{"formula": "1,3-dimethylimidazol-2-ylidene adsorbed on hydroxylated monoclinic HfO2(-111), with 2.3 terminal OH and 2.3 bridging OH per nm²", "case": "molecular adsorption, coverage 0.76 nm⁻²", "xc": "r2SCAN+rVV10", "E_def(surface) [eV]": 0.42, "adsorbate deformation energy [eV]": 0.15, "adsorbate-surface interaction energy E_int at the adsorbed geometry [eV]": -2.41, "dispersion component of the adsorption energy from the nonlocal correlation functional [eV]": -0.47}
{"formula": "C2H6 adsorption on Si(100)-2×1 with a single H on each atom of every dimer", "case": "molecular adsorption, coverage 0.85 nm⁻²", "xc": "r2SCAN+rVV10", "E_def(surface) [eV]": 0.00, "adsorbate deformation energy [eV]": 0.00, "adsorbate-surface interaction energy E_int at the adsorbed geometry [eV]": -0.18, "dispersion component of the adsorption energy from the nonlocal correlation functional [eV]": -0.14}
{"formula": "MeSH adsorbed on β-Si3N4(0001) with 6.0 F and 6.0 NH per nm²", "case": "coverage 0.67 per nm², intact", "xc": "r2SCAN+rVV10", "E_def(surface) [eV]": 0.03, "adsorbate deformation energy [eV]": 0.00, "adsorbate-surface interaction energy E_int at the adsorbed geometry [eV]": -0.48, "dispersion component of the adsorption energy from the nonlocal correlation functional [eV]": -0.20, "ΔZPVE upon adsorption [eV]": 0.04, "highest harmonic vibrational frequency of the adsorbate [cm⁻¹]": 3146}
{"formula": "ReO3Me adsorbed on α-cristobalite SiO2(101) with 4.9 single silanols per nm²", "case": "molecular adsorption, coverage 0.61 nm⁻²", "xc": "r2SCAN+rVV10", "E_def(surface) [eV]": 0.20, "adsorbate deformation energy [eV]": 0.13, "adsorbate-surface interaction energy E_int at the adsorbed geometry [eV]": -1.03, "dispersion component of the adsorption energy from the nonlocal correlation functional [eV]": -0.25}
{"formula": "ethylene glycol adsorbed on hydroxylated α-Al2O3(0001), with 15.3 bridging OH per nm²", "case": "molecular adsorption, coverage 0.73 nm⁻²", "xc": "r2SCAN+rVV10", "E_def(surface) [eV]": 0.16, "adsorbate deformation energy [eV]": 0.18, "adsorbate-surface interaction energy E_int at the adsorbed geometry [eV]": -1.37, "dispersion component of the adsorption energy from the nonlocal correlation functional [eV]": -0.26}
{"formula": "Si(nPr)Cl3 adsorbed on TiN(111), with a full layer of NH in the places of the next N", "case": "coverage 1.08 per nm², intact", "xc": "r2SCAN+rVV10", "remark": "an idealized termination", "E_def(surface) [eV]": 0.03, "adsorbate deformation energy [eV]": 0.01, "adsorbate-surface interaction energy E_int at the adsorbed geometry [eV]": -0.66, "dispersion component of the adsorption energy from the nonlocal correlation functional [eV]": -0.48}
{"formula": "octafluorocyclobutane adsorbed on Si0.5Ge0.5(100)-(2×1), with one H on each dimer atom", "case": "molecular adsorption, coverage 0.82 nm⁻²", "xc": "r2SCAN+rVV10", "remark": "one random arrangement of the alloy", "E_def(surface) [eV]": 0.01, "adsorbate deformation energy [eV]": 0.01, "adsorbate-surface interaction energy E_int at the adsorbed geometry [eV]": -0.33, "dispersion component of the adsorption energy from the nonlocal correlation functional [eV]": -0.28}
{"formula": "TiCp2Cl2 adsorbed on bare Cu(111)", "case": "molecular adsorption, coverage 1.14 nm⁻²", "xc": "r2SCAN+rVV10", "E_def(surface) [eV]": 0.06, "adsorbate deformation energy [eV]": 0.50, "adsorbate-surface interaction energy E_int at the adsorbed geometry [eV]": -2.18, "dispersion component of the adsorption energy from the nonlocal correlation functional [eV]": -0.74}